First-principles data

Crystal, Space group, Case, Method, Depth of empty surface states below the conduction band minimum [eV], Scalar surface stress ½ Tr f (positive if tensile) [N/m]
TeF4(100), P2_12_12_1, "outermost layer F, subsurface F and TeF", r2SCAN+rVV10, 0.43, 0.1
CuAlTeSe(010), Cc, "outermost layer Cu, subsurface AlTeSe", r2SCAN, 0.36, 0.4
CaLa2ZrO6, R-3, "(10-14) surface, ending in 2 O over LaO", r2SCAN, 0.51, 1.2
chalcopyrite ZnSiAs2(110), -, "outermost layer ZnSiAs2, subsurface ZnSiAs2", r2SCAN, 0.75, 0.8
RuP3O9(01-1), P-1, "outermost layer O, subsurface P", r2SCAN, 0.67, 0.5
AgCuCrF6, C2/c, "(110) surface, ending in Cu (out of CuCrF) over 2 F (out of 3 F), F (out of 3 F), CrF (out of CuCrF) and F", r2SCAN+U, 0.64, 0.1
clinopyroxene CaCoSi2O6(010), -, "outermost layer a half layer of O, subsurface Ca", r2SCAN+U, 0.48, 1.2
CuGeF6(10-1), P-1, "outermost layer F, subsurface 2 F", r2SCAN, 0.66, 1.9